- BaTi2Nb2O6 [P4/mmm]: HSE06 ρ_calc 6.28 g/cc, signed distance to the hull of all other phases (positive above) 39 meV/atom
- Hf2Se3S3 [Pm]: r2SCAN+rVV10 net spin moment 0.00 μB/atom
- RbNb4HO5 [P4/mmm]: r2SCAN, from the Fermi surface mean intraband plasma frequency 2.64 eV
- BiIn3S6 [P21/m]: r2SCAN+rVV10 E_f -0.67 eV atom⁻¹
- Bi2O3 [P-421c]: r2SCAN calculated Eg 2.10 eV; vs lab value: band gap 2.58 eV (β, tetragonal)
- ScSbSe3 [R3m]: r2SCAN+rVV10 ρ_calc 5.24 g/cc, signed distance to the hull of all other phases (positive above) 41 meV/atom, cohesive energy 4.10 eV atom⁻¹
- rutile TiO2 [P42/mnm]: time-dependent r2SCAN position of the main maximum of −Im(1/ε) in TD-DFT 47.8 eV
- Zr2GeTe [P63/mmc]: r2SCAN shear modulus 47 GPa, E 120 GPa
- Nb3N2 [R-3c]: r2SCAN+rVV10 E_f -1.20 eV atom⁻¹
- KCuO [I4/mmm]: r2SCAN calculated Eg 1.61 eV
- BaLa3Se4 [P63/mmc]: phonons alone in r2SCAN, at 300 K electronic mean free path ℓ at room temperature calculated with r²SCAN 5.4 nm
- Sc2MgGa2 [P4/mbm]: r2SCAN shear modulus 50 GPa, E 122 GPa
- AgGa5Te8 [P-42m], temperature: 600, bands: hse06, carriers: electrons, doping: 19: AMSET without the carriers' screening of phonons (r2SCAN's bands fitted to HSE06's, with spin-orbit coupling) POP share of the total electron scattering rate at 600 K (pure crystal) 92 %, Fröhlich scattering rate for electrons in the pristine material at 600 K 39.9 per ps, AMSET n-type conductivity at 600 K for n = 10¹⁹ cm⁻³ 160 S/cm, AMSET-predicted Seebeck coefficient α at 600 K for 10¹⁹ cm⁻³ electron doping -284 μV/K
- Ca2MnTiO6 [P21/c]: r2SCAN shear modulus 115 GPa, E 288 GPa
- YScAl2C2O2 [R-3m]: r2SCAN cell volume per atom 12.5 Å3/atom
- Ga3AlO6 [P-1]: Boltzmann equation in r2SCAN relative coherence contribution to the lattice thermal conductivity at room temperature (BTE, r2SCAN) 3.00 %, lattice thermal conductivity anisotropy ratio κ_max/κ_min at room temperature (BTE, r2SCAN) 1.32, lattice thermal conductivity along the least conductive direction at room temperature (BTE, r2SCAN) 13.27 W/(m·K), average relative linewidth ⟨Γ/ω⟩ at room temperature from the r2SCAN phonon Boltzmann equation 1.10 %, isotropic average of the lattice thermal conductivity tensor at room temperature (Boltzmann transport, r2SCAN meta-GGA) 15.75 W/(m·K), isotropically averaged lattice contribution to the thermal conductivity for a crystallite size of 20 nm at room temperature (DFT, r2SCAN) 4.45 W/(m·K)